Calculated properties

At the r²SCAN level, Ti5Be2B8 (space group Cmmm) shows a cell volume per atom of 9.0 A^3/atom.